{"compound": "La2ScInO6", "space_group": "P2_1/c", "method": "HSE", "unit-cell edge length a [angstrom]": 8.177, "b lattice parameter [angstrom]": 5.685, "cell length c [angstrom]": 5.863, "calculated density [g cm⁻³]": 6.502, "mean nearest-neighbour (NN) spacing [angstrom]": 2.170, "interaxial angle β in the conventional cell [deg]": 90.08}
{"compound": "TiMoTaSe6", "space_group": "P3m1", "method": "rVV10", "lowest Γ-point phonon frequency excluding acoustic modes (imaginary reported as negative) [1/cm]": 21.10}
{"compound": "Pb2Zn2S3Se", "space_group": "R3m", "method": "r²SCAN", "remark": "doubtful: it includes the strain energy of another functional's geometry", "ΔH_f [eV atom⁻¹]": -0.59}
{"compound": "CaRhO", "space_group": "P4_2/mmc", "method": "r²SCAN", "mean atomic volume [Å3/atom]": 15.6}